DFT results

1. Zr<sub>2</sub>Rh<sub>3</sub>Cd (P-3m1): DFT (r2SCAN) Zr 4d orbital occupancy per atom 2.9, Zr 4d-band center vs. E<sub>F</sub> (occupied states) -3.15 eV, Rh 4d orbital occupancy per atom 8.4, Rh 4d-band center vs. E<sub>F</sub> (occupied states) -3.03 eV, Cd 4d orbital occupancy per atom 9.9, Cd 4d-band center vs. E<sub>F</sub> (occupied states) -9.18 eV
2. cesium uranium selenide Cs2USe3 (C2/m, No. 12): r2SCAN+rVV10 Cs 5p orbital occupancy per atom 6.0, mean energy of the filled cesium 5p states measured from the valence band edge -8.67 eV, U 6d orbital occupancy per atom 2.3, U 5f orbital occupancy per atom 2.9, mean energy of the filled uranium 5f states measured from the valence band edge -0.62 eV, Se 4p orbital occupancy per atom 4.8
3. LaZn<sub>2</sub>As<sub>2</sub> (P-3m1): DFT (r2SCAN) La 5d orbital occupancy per atom 2.3, La 5d-band center vs. E<sub>F</sub> (occupied states) -3.33 eV, La 4f orbital occupancy per atom 0.2, La 4f-band center vs. E<sub>F</sub> (occupied states) -2.28 eV, Zn 3d orbital occupancy per atom 10, Zn 3d-band center vs. E<sub>F</sub> (occupied states) -8.20 eV
4. AgCuVO<sub>4</sub> (I-4): r2SCAN+U Ag 4d orbital occupancy per atom 9.8, mean energy of the filled silver 4d states measured from the valence band edge -1.96 eV, Cu 3d orbital occupancy per atom 9.2, mean energy of the filled copper 3d states measured from the valence band edge -4.07 eV, V 3d orbital occupancy per atom 3.0, mean energy of the filled vanadium 3d states measured from the valence band edge -4.11 eV
5. Ba2Ir2In3Sn (Cm): DFT (r2SCAN) Ba 5p orbital occupancy per atom 5.9, Ba 5p-band center vs. E<sub>F</sub> (occupied states) -13.70 eV, Ir 5d orbital occupancy per atom 8.3, Ir 5d-band center vs. E<sub>F</sub> (occupied states) -2.16 eV, In 5s orbital occupancy per atom 1.3, In 5s-band center vs. E<sub>F</sub> (occupied states) -5.59 eV
6. CoPt<sub>3</sub> (Pmmm): DFT (r2SCAN) Co 3d orbital occupancy per atom 7.6, Co 3d-band center vs. E<sub>F</sub> (occupied states) -2.82 eV, Pt 5d orbital occupancy per atom 9.0, Pt 5d-band center vs. E<sub>F</sub> (occupied states) -3.51 eV
7. RbLuSe<sub>2</sub> (P6<sub>3</sub>/mmc): r2SCAN+rVV10 Rb 4p orbital occupancy per atom 6.0, mean energy of the filled rubidium 4p states measured from the valence band edge -10.71 eV, Lu 5d orbital occupancy per atom 1.8, Lu 4f orbital occupancy per atom 14, mean energy of the filled lutetium 4f states measured from the valence band edge -4.13 eV, Se 4p orbital occupancy per atom 4.9
8. TbIrGe (Pnma): DFT (r2SCAN) Ge 4p orbital occupancy per atom 2.9, Ge 4p-band center vs. E<sub>F</sub> (occupied states) -3.58 eV
9. Ni<sub>2</sub>PtBi<sub>6</sub> (P-31m): r2SCAN+rVV10 Bi 6p orbital occupancy per atom 3.2, Bi 6p-band center vs. E<sub>F</sub> (occupied states) -2.97 eV
10. Cs<sub>2</sub>TlMoF<sub>6</sub> (Fm-3m): r2SCAN+U Mo 4d orbital occupancy per atom 3.9, mean energy of the filled molybdenum 4d states measured from the valence band edge -2.33 eV, F 2p orbital occupancy per atom 5.7, mean energy of the filled fluorine 2p states measured from the valence band edge -4.09 eV
11. Cu2NpRuO8 (Cmmm): r2SCAN+U Ru 4d orbital occupancy per atom 5.5, mean energy of the filled ruthenium 4d states measured from the valence band edge -4.58 eV, O 2p orbital occupancy per atom 4.7, mean energy of the filled oxygen 2p states measured from the valence band edge -3.44 eV
12. Ra2YbAg5S6 (C2/m): DFT (r2SCAN) Ag 4d orbital occupancy per atom 9.8, Ag 4d-band center vs. E<sub>F</sub> (occupied states) -3.51 eV, Yb 5d orbital occupancy per atom 1.9, Yb 4f orbital occupancy per atom 13.4, Yb 4f-band center vs. E<sub>F</sub> (occupied states) -1.32 eV, S 3p orbital occupancy per atom 5.1
13. Mg3InGa12 (P4/mmm): DFT (r2SCAN) Ga 4p orbital occupancy per atom 2.1, Ga 4p-band center vs. E<sub>F</sub> (occupied states) -3.97 eV
14. La5ScAg6 (Immm): DFT (r2SCAN) La 5d orbital occupancy per atom 2.3, La 5d-band center vs. E<sub>F</sub> (occupied states) -1.71 eV, La 4f orbital occupancy per atom 0.2, La 4f-band center vs. E<sub>F</sub> (occupied states) -1.51 eV, Sc 3d orbital occupancy per atom 1.7, Sc 3d-band center vs. E<sub>F</sub> (occupied states) -1.55 eV
15. C14 Laves phase CsNa<sub>2</sub>: DFT (r2SCAN) Cs 5p orbital occupancy per atom 6.0, Cs 5p-band center vs. E<sub>F</sub> (occupied states) -10.88 eV
16. C<sub>12</sub>H<sub>24</sub>Br<sub>2</sub>N<sub>6</sub>S<sub>3</sub>Zn (R3): r2SCAN+rVV10 N 2p orbital occupancy per atom 3.8, mean energy of the filled nitrogen 2p states measured from the valence band edge -5.61 eV, H 1s orbital occupancy per atom 0.6, mean energy of the filled hydrogen 1s states measured from the valence band edge -5.88 eV, Zn 3d orbital occupancy per atom 10, mean energy of the filled zinc 3d states measured from the valence band edge -5.50 eV